Computed values

rhombohedral ZnAl4As4S in R3m
functional: AM05
mean atomic volume: 22.3 Å³ per atom

hexagonal GdCo3Pt2 in P6/mmm
functional: MACE-MPA-0 (machine-learned potential)
frequency of the highest optical mode at Γ in the computed cell: 239.5 1/cm

orthorhombic Ga4AlN3As2 in Imm2
functional: HSE06
density of states within about 0.2 eV of the Fermi energy: 0.025 states/eV per atom

Ca2HgZn3O6 in P3m1
functional: HSE06
mean atomic volume: 14.7 Å³ per atom

tetragonal CuTl2PS2 in I-4m2
functional: HSE06
remark: doubtful: it includes the strain energy of another functional's geometry
E_form: -0.12 eV atom⁻¹

orthorhombic CaV2O5 in Pmmn
functional: PBEsol
highest spin magnetic moment among all atomic sites: 0.691 Bohr magnetons

orthorhombic Sc3SeS2 in Immm
functional: r2SCAN
computed bandgap energy: 0.00 eV

trigonal AuGa4AlSb6 in P3m1
functional: PET-OMAD-S (machine-learned potential)
wavenumber of the lowest-lying optical phonon at the Brillouin zone centre (negative if imaginary): 17.38 1/cm

cubic RuPtZnAl in F-43m
functional: HSE06
mean atomic volume: 13.5 Å³ per atom

orthorhombic MgHgTe2 in Pmn21, P = 4 GPa
functional: HSE06
remark: doubtful: two programs disagree under PBEsol
mean atomic volume: 31.7 Å³ per atom

AgCuIn2S2Te2 in C2
functional: HISS
computed bandgap energy: 1.41 eV

cubic ScPdAs in F-43m
functional: RPA@r2SCAN
E_form: -1.11 eV atom⁻¹

cubic ScRhNiLi in F-43m, lattice parameters set to ScRhNiZn values
functional: r2SCAN
remark: without LO-TO splitting
maximum zone-center phonon frequency (no LO-TO splitting): 410 1/cm

tetragonal NaAlTe2 in P-4m2
functional: mTASK
computed bandgap energy: 3.09 eV

tetragonal Mg2ZnO3 in I4/mmm
functional: AM05
mean atomic volume: 9.6 Å³ per atom

Sr2LaAl9 in R-3m
functional: r2SCAN
density ρ: 3.568 g/cm³
average nearest-neighbor distance ⟨d_NN⟩: 2.876 angstrom
unit-cell parameter a: 5.752 angstrom
lattice constant c: 27.13 angstrom
average nearest-neighbor distance at the 16-coordinate Sr site: 3.445 angstrom

trigonal MgBeZnSe3 in P3m1
functional: r2SCAN
mean atomic volume: 22.0 Å³ per atom

cubic Mn3Rh in Pm-3m, (001)-plane biaxial strain: +0.75%
functional: PBEsol+SOC
density of states within about 0.2 eV of the Fermi energy: 1.447 states/eV per atom
highest spin magnetic moment among all atomic sites: 0.476 Bohr magnetons
max. abs. orbital moment on a single atom: 0.006 Bohr magnetons
experiment: unstrained Mn3Rh (phase not stated): ordered moment = 3.6 μB (for Mn, 77 K, neutron diffraction)

MnGaSi in I4/mmm, +2% biaxial strain in the (001) plane
functional: r2SCAN
density of states within about 0.2 eV of the Fermi energy: 0.381 states/eV per atom
energy difference ΔE with respect to the unstrained lattice: 10.10 meV per atom
avg. in-plane stress (+ = tension): 6.085 GPa

rhombohedral RbK2ScBr6 in R3
functional: r2SCAN
E_form: -2.09 eV atom⁻¹

monoclinic Ca4TeSI2 in P2/m
functional: r2SCAN
density of states within about 0.4 eV of the Fermi energy: 0.449 states/eV per atom

tetragonal Ir2AgAuSn8 in I4/mmm
functional: r2SCAN+SOC
E_form: -0.11 eV atom⁻¹

cubic Rb2NaAsCl6 in Fm-3m
functional: HSEsol
E_onset (α = 10 μm⁻¹): 4.173 eV
reflectance at 589 nm: 9.968 %
589 nm refractive index: 1.923
Im(ñ) at 589 nm: 0.000
193 nm refractive index: 2.263
Im(ñ) at 193 nm: 1.124

orthorhombic CsAu2F3 in Immm
functional: r2SCAN
density ρ: 7.680 g/cm³
average nearest-neighbor distance ⟨d_NN⟩: 2.314 angstrom
unit-cell parameter a: 4.070 angstrom
unit-cell parameter b: 4.136 angstrom
average nearest-neighbor distance at the 5-coordinate Au site: 2.606 angstrom